Task: estimate the MACE-MPA-0 (machine-learned potential) result for Sc3InBi2O4 in Amm2.
Answer: highest zone-centre vibration of the computed cell 654.3 cm⁻¹

Task: estimate the HSE result for neutral H at an interstitial site in La5Ga2Sn in I4/mcm (32-atom cell, from the pure elements) (remark: doubtful: it includes the strain energy of another functional's geometry).
Answer: formation energy -0.8 eV

Task: estimate the HSEsol result for a (001)-oriented surface of Pb5S2Se3 in Immm (10.6 Å film).
Answer: calculated band gap 0.3 eV

Task: estimate the r²SCAN result for a (110) film of TiPt2Al (about 8 Å thick, with Ga for the outermost Al).
Answer: density of states within about 0.2 eV of the Fermi level 0.612 states/eV per atom, spin polarisation near the Fermi level 2.62 % and largest spin moment on one atom 0.959 μB

Task: estimate the HSE03+SOC result for a sheet of TaTe2 in R3m (3 layers).
Answer: density of states within about 0.2 eV of the Fermi level 0.576 states/eV per atom

Task: estimate the r²SCAN result for the (100) surface of NaPrTiO4 in P4/nmm (7.4 Å film).
Answer: largest spin moment on one atom 1.891 μB

Q: What does r²SCAN give for SrRh2Ga2 in P4/nmm?
A: The formation energy is -0.7 eV/atom.

Task: estimate the r²SCAN+SOC result for Pb at the In position (8-fold site) in La3Zn8In3 in C2/m (1 in 6) (remark: doubtful: it includes the strain energy of another functional's geometry).
Answer: substitution energy 0.2 eV

Q: What does r²SCAN give for a neutral Cu-on-In antisite (next to 6 Co) in CoCuIn2 in P6/mmm (36-atom cell)?
A: The mean outward shift of the defect site's first shell of neighbours is -0.072 Å and the largest shift of a host atom is 0.072 Å.

Q: What does PET-OMat-S (machine-learned potential) give for TiPtCoCu in P21/m?
A: The elastic Debye temperature is 360.5 K.

Q: What does GGA-PBEsol give for a (010)-oriented surface of Cs2ZnSi in Cmcm (19.4 Å film)?
A: The surface energy is 0.4 J/m2.

Task: estimate the r²SCAN+D4+SOC result for Sb substituting for Te (site 1 of 6) in MgCd3Hg2Te6 in P1 (1 in 12) (remark: doubtful: it includes the strain energy of another functional's geometry).
Answer: substitution energy 1.7 eV

Task: estimate the HSE result for a neutral Pt vacancy (4-fold site) in Ca2Pt3AgGe4 in P-4m2 (30-atom cell, from the pure elements) (remark: doubtful: it includes the strain energy of another functional's geometry).
Answer: formation energy 2.1 eV

Q: What does r²SCAN+D3(BJ) give for a (001)-oriented surface of LaZrCu in Cmcm (9.9 Å film)?
A: The calculated band gap is 0.0 eV.

Q: What does LDA give for a (100)-oriented surface of Sc5Bi in Cmmm (8.9 Å film) (remark: doubtful: it includes the strain energy of another functional's geometry)?
A: The surface energy is 1.3 J/m2.

Q: What does SOGGA11 give for Cd substituting for Ge in MnGaGe in P4/nmm (1 in 8)?
A: The density of states within about 0.4 eV of the Fermi level is 0.559 states/eV per atom, the spin polarisation near the Fermi level is -35.41 %, the net spin moment of the cell is 14.35 μB and the largest spin moment on one atom is 1.832 μB.

Q: What does MVS give for Rh at the Pb position in tetragonal PTO (1 in 8)?
A: The net spin moment of the cell is 1.018 μB and the largest spin moment on one atom is 0.748 μB.

Task: estimate the PBEsol+DMFT result for MnFeRh4Al2 in P4/mmm.
Answer: largest lasting moment of a d shell in the paramagnet 3.902 μB and largest instantaneous moment of a d shell 4.016 μB

Task: estimate the r²SCAN+rVV10 result for the neutral Sn vacancy (site 7 of 7) in Sn7Si5 in Pm (24-atom cell, Si-rich) (remark: doubtful: it includes the strain energy of another functional's geometry).
Answer: formation energy 3.1 eV

Task: estimate the r²SCAN result for Ga at the Tl position in AgCuTl2Cl6 in I4/mmm (1 in 8) (remark: doubtful: the cell's symmetry or starting geometry may have kept it from a lower structure).
Answer: substitution energy 1.3 eV

Q: What does HSE give for Cd at the Mg position in MgHfIr2 in P4/mmm (1 in 8) (remark: doubtful: it includes the strain energy of another functional's geometry)?
A: The substitution energy is 1.3 eV.

Task: estimate the PET-OMat-S (machine-learned potential) result for GaGe2Sb in I-42d.
Answer: shear modulus (Hill average) 27.87 GPa, Young's modulus (Hill average) 69.38 GPa, elastic constant C11 70.59 GPa, elastic constant C12 32.25 GPa, elastic constant C13 32.47 GPa and elastic constant C33 71.87 GPa

Task: estimate the HISS result for Ti2Ni9Sb in P4/mmm.
Answer: density of states within about 0.4 eV of the Fermi level 0.274 states/eV per atom

Q: What does HSE give for the (0001) surface of Bi2S3 in R-3c (9.3 Å film)?
A: The electron affinity is 3.4 eV.